Benchmark for Ge(SeO3)2 (Pa-3)

Density. In the lab it is 4.64 g/cm³ (β, cubic, single crystal, X-ray density from lattice parameters). Calculations give 4.57 g/cm³ with r2SCAN, 4.63 g/cm³ with r2SCAN+D4 and 4.67 g/cm³ with r2SCAN+rVV10.